Calculated properties

crystal, symmetry, case, method, remark, ionization potential [eV], lab value
KNa₂VO₄, -, "slab model of the (100) surface, with a thickness of about 14 Å, orientation given in the ordered crystal's own axes", GGA-PBEsol, -, 6.14, -
Bi₂SbGaTe₆, Pm, "isolated sheet, thickness 1 layer", HSE, -, 5.35, -
t-hafnia(101) surface, -, 8.8 Å slab, GGA-PBEsol, -, 6.81, -
Ga₃TeSeS, -, isolated sheet, r²SCAN, doubtful, 5.48, -
K2HgSeTe, P21/m, "(010) surface, 9.1 Å film", r²SCAN, -, 4.79, -
strontium metavanadate (SrV₂O₆), C2/c, "(001) surface, 5.6 Å slab", r²SCAN, -, 8.36, -
CdHg₂S₃(100) surface, I4̄m2, 4.1 Å slab, optB88-vdW, -, 5.74, -
Cu₂GeO₃(010) surface, Cc, 5.3 Å slab, HSE, -, 6.54, -
lithium hafnium chloride (Li₂HfCl₆), -, "S_Cl center in a sheet, 1 in every 24 substituted", r²SCAN, -, 7.39, -
SnGe₃S₂Se₂(112̄0) surface, R3m, 7.8 Å slab, HSEsol, -, 5.15, -
Rb₂PoBr₆(111) surface, Fm3̄m, 12.5 Å slab, TASK, -, 6.80, -
SrH₄N₂(110) surface, I4₁/amd, 9.6 Å slab, GGA-PBEsol, -, 4.20, -
CaTlI₃, P2₁/m, "isolated sheet, thickness 1 layer", HISS+SOC, -, 6.56, -
silicon dioxide (SiO₂), R32, "(101̄0) surface, 4.6 Å slab", revTPSS, -, 7.17, SiO2 (amorphous): ionisation energy = 9.4 eV
double perovskite Sc₂MnNiO₆(010) surface, -, 5.3 Å slab, r²SCAN, not the ground state, 5.80, -
Ag4SiSe4, Cm, "(010) surface, 8.8 Å film", vdW-DF-cx, -, 5.50, -
ordered WS₀.₅Te₁.₅, Pm, "isolated sheet, thickness 1 layer", r2SCAN+rVV10, doubtful, 4.91, -
Li₄ZnN₂(112̄0) surface, R3̄m, 9.0 Å slab, HSEsol, -, 4.52, -
ordered Ga₀.₂Al₀.₈N(100) surface, I4̄, 7.0 Å slab, PBEsol+D3(BJ), -, 5.65, -
CsLiPbSe₂(110) surface, C2/m, 8.6 Å slab, GGA-PBEsol, -, 3.86, -
SbSeCl, R3̄m, "isolated sheet, 2-layer stack", HSE12+SOC, -, 6.30, -
Cs₃BAs₂(110) surface, C2/c, 13.5 Å slab, DFT-LDA, -, 2.56, -
Ge₉C(010) surface, Cm, 7.7 Å slab, HSE, -, 4.88, -
MgSc2MnO6, R-3, "(11-20) surface, 10.5 Å film", DFT-LDA, -, 5.72, -